First-principles data

Sc2CrC2 (C2/m), V substituting for Cr, 1 in 6 by DFT (LDA) (remark: doubtful: it includes the strain energy of another functional's geometry) → substitution energy E_sub -0.1 eV
Al8NP7 (P-4m2), neutral P-on-N antisite (PN), 64-atom supercell by DFT-r2SCAN → mean outward displacement of first-shell atoms from the defect site 0.357 Å, displacement d_max of the most displaced host atom 0.357 Å
Co2AuAgSn4 (P2/m), neutral Co-on-Sn antisite (CoSn) (next to 2 Ag, 1 Au, 3 Co and 3 Sn), 32-atom supercell by DFT-PBEsol → electronic DOS in a window of about ±0.4 eV centered on the Fermi energy 0.674 states/eV per atom, spin polarization near EF -9.16 %, net spin magnetic moment per cell 3.188 μ_B, maximum spin magnetic moment on a single atom 1.832 μ_B
W5Ta2Mo2 (Immm) by MACE-MPA-0 (machine-learned potential) → bulk modulus B 338 GPa
Mg2Pb4S3Se3 (P1), As substituting for S (site 2 of 3), 1 in 6 by DFT-PBEsol → substitution energy E_sub 1.7 eV
TiTaWAl, slab cut parallel to the (110) plane, thickness ~12 Å, Ga replacing the outermost Al atoms by SOGGA → workfunction 4.8 eV
Mg2Cd3Se5 (I-4m2), Bi substituting for Se (site 1 of 3), 1 in 25 by DFT-r2SCAN → substitution energy E_sub 3.0 eV
BaGe3 (I4/mmm) by PBEsol+D3(BJ) → electronic DOS in a window of about ±0.4 eV centered on the Fermi energy 0.434 states/eV per atom